Simulation summary

optB88-vdW run on CuGaCl₄ (copper gallium chloride) in P2/m, No. 10 finished: electron effective mass m* = 0.66 m0
r²SCAN run on AgLi₅O₂S in P4/mmm, No. 123 finished: electron effective mass m* = 0.81 m0
GGA-PBEsol run on RbAgI₂ (rubidium silver iodide) in P3̄m1, No. 164, same cell size and shape as RbAgBr₂ finished: electron effective mass m* = 0.48 m0
GFN1-xTB (tight binding) run on Si in C2/m (remark: doubtful) finished: electron effective mass m* = 0.40 m0; vs observed: Si (phase not stated): electron mass = 0.19 m_e (light electrons (smaller of two masses))
WC run on ZrGe₃O₈ in C222, No. 21, same cell size and shape as ZrTi₃O₈ finished: electron effective mass m* = 0.35 m0
PBE+U run on LiCa2LaTi4O12 in I4/mmm, at 16 GPa finished: electron effective mass m* = 0.59 m0
GGA-PBEsol run on MgZnSe2 in R3m, at 4.5 GPa finished: electron effective mass m* = 0.14 m0
rev-vdW-DF2 run on ordered HfS₁.₇₅Se₀.₂₅ in P3m1, No. 156 finished: electron effective mass m* = 0.60 m0
r²SCAN run on Pb3STe2 in I4/mmm finished: electron effective mass m* = 0.20 m0
GFN1-xTB (tight binding) run on GeSi2N4 in Pm, -3% biaxial strain in the (100) plane finished: electron effective mass m* = 0.80 m0
DFT-LDA run on alpha-GaAsO₄ in P3₁21, No. 152, +1.5% (112̄0) biaxial strain finished: electron effective mass m* = 0.46 m0
rSCAN run on Bi₂Sb₄Te₉, 2D slab, in-plane ε_xx = ε_yy = -1% finished: electron effective mass m* = 0.11 m0
GGA-PBE run on ZrSi₂O₆ in C222, No. 21, under uniaxial strain of +1% in the [100] direction finished: electron effective mass m* = 0.62 m0
mBJ run on Cd₄SSeTe₂ in P3m1, No. 156 finished: electron effective mass m* = 0.18 m0
GGA-PBE run on W₃TeO₁₂ in Amm2, No. 38 finished: electron effective mass m* = 0.52 m0
PBE+D3 run on anti-K2NiF4-type Sr₄P₂O, +3% (001) biaxial strain finished: electron effective mass m* = 0.27 m0